Computed values

formula  space group  case  functional  theoretical band gap [eV]  experiment
PdAu<sub>3</sub>Sn<sub>6</sub>  P3m1  -  HSE06  0.00  -
(010) SrLaCuSe<sub>3</sub> surface  P2<sub>1</sub>/m  6.2 Å thick film  HISS+SOC  2.24  -
AlInBr6  C2  -  DD-r2SCANH  5.15  -
(11-20) Ba<sub>4</sub>N<sub>2</sub>HBr surface  R-3m  10.0 Å thick film  HSE06  1.59  -
Al3GaSb4O16  C2  -  HSE06  3.73  -
Zn3SSeTe  Imm2  -  HSE06@PBE  1.99  -
(100) Mg<sub>2</sub>AgAlS<sub>4</sub> surface  I-42m  8.5 Å thick film  HSE06  2.48  -
Mn<sub>2</sub>PtNi<sub>3</sub>  P2/m  -  r2SCAN  0.00  -
(010) KAuCdS<sub>2</sub> surface  P2/c  5.3 Å thick film  SCAN+rVV10  2.35  -
Cu<sub>2</sub>Al<sub>2</sub>Se<sub>2</sub>TeS  P1  -  MS2  1.32  -
titanium aluminide  Pmma  -  HSE06  0.00  TiAl (phase not stated): band gap 0 eV (metallic, no gap)
CsTiTe<sub>2</sub>  C2/c  -  r2SCAN+rVV10  0.88  -
(0001) indium(I) selenide surface  P-3m1  11.1 Å thick film  LDA  0.00  -
(10-10) hR24-tungsten triboride surface  -  4.5 Å thick film  HSE06  0.00  -
TiNbSe  P4/nmm  sheet, 2 layers  HSE06+D3(BJ)  0.00  -
ordered MoS<sub>1.5</sub>Te<sub>0.5</sub>  Cm  -  optB88-vdW  0.80  -